{"compound": "InGaZnO4 in a low-density amorphous state at 4.75 g/cm³", "system": "Ga atom (neighbours O at 1.81, 1.84 and 1.87 Å; H at 1.63 Å; nearest metal Zn at 3.03 Å; 1.63 Å from the defect) at an O vacancy holding one H (charge +1; as H on metal; the missing O was bonded to 2 In and 1 Ga; nearest metals Ga at 1.8 Å, In at 2.3 Å, In at 2.7 Å, Zn at 3.2 Å and In at 3.5 Å)", "method": "HSE06 on r2SCAN geometries", "remark": "such values missed their lab check; a learned potential made the glass; the sign means little, as η is near 1", "C_Q(⁷¹Ga) [MHz]": -8.3, "quadrupole asymmetry parameter η": 0.98}
{"compound": "adatom of silicon on the Si-terminated (021) facet of TiSi2 (C49)", "system": "bulk-terminated surface", "method": "GGA-PBEsol", "remark": "not checked against measurements; another, rearranged cut of this plane is lower; this ideal face wouldn't be stable in equilibrium", "effective formation energy E_f,eff at T = 300 °C, referenced to the stoichiometric bulk [eV]": 0.02}
{"compound": "regular C–C bond in the near-interface region of SiO2-covered 4H-SiC polar surfaces (structural model 4)", "system": "1.1 Å into the 4H-SiC from interface 1, the Si face, (0001), of 4H-SiC against SiO2, total charge 0, reaction: C-C + HCl → C-Cl + H-C", "method": "RPBE", "remark": "one path at one site in one model; the end is hardly a minimum; not checked against measurements", "final-state energy, E_FS, with the bare neutral site and HCl in the gas phase as the energy zero [eV]": 6.30}
{"compound": "the reactant complex of the gas-phase ligand exchange PtCl2(CO)2 + Al(CH3)3 → Pt(CH3)Cl(CO)2 + Al(CH3)2Cl", "system": "singlet", "method": "PW6B95-D3(BJ)//ωB97X-D3(BJ)", "remark": "not checked against measurements", "ΔH(298 K) relative to separated reactants [kJ/mol]": -46.8}
{"compound": "adsorbed WO2Cl2 on bare Cu(111)", "system": "adsorbed as the whole molecule, 1.14 per square nanometre", "method": "vdW-DF2", "remark": "the same calculation in r2SCAN+rVV10 missed its lab check; at best metastable, as a reacted form is lower in r2SCAN+rVV10", "binding energy to the surface (negative if bound) [eV]": -0.45}
{"compound": "Si-terminated Mo3Si(110) slab with adsorbed cyclo[CH2CH2CHCHCH]", "method": "r2SCAN+rVV10//rev-vdW-DF2", "remark": "the same calculation in rev-vdW-DF2 missed its lab check", "formation energy with CH4(g) and H2(g) as reference states [eV]": 4.92}
{"compound": "rutile (110) TiO2/SiO2 SL", "system": "1 and 3 cation planes in turn, stress-free, space group Pmc21, the ideal rutile cell's axes a ≤ b, single domain at 0 K and fixed strain", "method": "LDA", "remark": "the same calculation in r2SCAN+rVV10 missed its lab check; undoped rutile TiO2 comes out much too soft", "lowest principal static k-value": 16.2, "intermediate principal value of the static permittivity tensor": 18.7, "maximum principal static relative permittivity": 20.7}
{"compound": "cubic CoSi2", "space_group": "Fm-3m", "system": "freestanding 1.24 nm (100) film, 9-atomic-layer slab, Si termination on both surfaces, ordered N overlayer adsorbed on the upper one at a coverage of 7.1 atoms/nm²", "method": "r²SCAN", "relaxed interlayer spacing d_1,2 (layers numbered from the top) [Å]": 1.138, "relaxed interlayer spacing d_2,3 (layers numbered from the top) [Å]": 1.435, "relaxed interlayer spacing d_3,4 (layers numbered from the top) [Å]": 1.299}
{"compound": "α-Al2O3", "space_group": "R-3c", "system": "Ge on Al's site next to a vacancy of Al, charge +1, spin 3/2, about C3 symmetry", "method": "HSE06", "remark": "a state with opposed spins is lower; the ground state is unsure", "total net spin on aluminum atoms [electrons]": -0.04, "total net spin on germanium atoms [electrons]": 0.00, "total net spin on oxygen atoms [electrons]": 3.04}
{"compound": "RhAl-on-RhAl(110) thermal ALD (Al/Rh-terminated starting surface, RhH(PF3)4 pulse then Al(C2H5)3 pulse)", "system": "doses: 10 Pa for 2 s then 100 Pa for 10 s, with 5 s purges", "method": "a mean-field microkinetic model on optB88-vdW//rev-vdW-DF2 (worse than guessing on published processes)", "remark": "this model missed its lab check; growth from the precursor alone may be false; saturation is unsure, as dense layers rebuild the surface; no growth of RhAl, with solid C favoured; that may be false, as this functional puts deposition too far uphill", "net growth per cycle (GPC) of Al at 200 °C [atoms/nm²]": 0.00, "net growth per cycle (GPC) of Rh at 200 °C [atoms/nm²]": 0.00}
{"compound": "the reaction CHCHCHCHCH* → CHCHCCHCH* + H* on Mo(110)", "method": "rev-vdW-DF2", "length of the breaking C-H bond in the transition state [Å]": 1.54, "magnitude of the TS imaginary frequency with the slab atoms held fixed [cm⁻¹]": 970, "Bader charge on the adsorbate in the transition state (net) [e]": -1.97, "zero-point vibrational energy correction to the forward reaction barrier [eV]": -0.19}
{"compound": "amorphous HfO2 with 6.7 OH per nm²", "system": "reaction [C6H13S]* + HfCp(NMe2)3 → NMe2* + [C6H13S]Hf(C5H5)(NMe2)2 (HfCp(NMe2)3 = (cyclopentadienyl)tris(dimethylamido)hafnium) at a full inhibitor layer of hexanethiol (bound by HexSH + OH* → C6H13S* + H2O; 4.2 per nm²), 1.19 nm² cell, gas at 10 Pa", "method": "transition-state theory on ωB97M-V//r2SCAN+rVV10", "remark": "not checked against measurements; a higher saddle may lie on the way; from a constrained structure, not a true saddle; in the adsorbed product the ligand only bridges to the surface; one patch of a glass that a learned potential made; other bonds change too; with estimated vibrations", "log10 of the reverse rate constant in s⁻¹ at 250 °C": 10.7}